cubic CaCu4In (space group F-43m), at 6 GPa
functional: MS1
remark: doubtful: the differences between the cells may be largely numerical noise or rounding
near-Fermi-level density of states (DOS, window half-width ≈ 0.2 eV): 0.449 states/eV per atom

monoclinic AuGe4GaSb4 (space group P2), at 3 GPa
functional: DFT-PBEsol
near-Fermi-level density of states (DOS, window half-width ≈ 0.2 eV): 0.425 states/eV per atom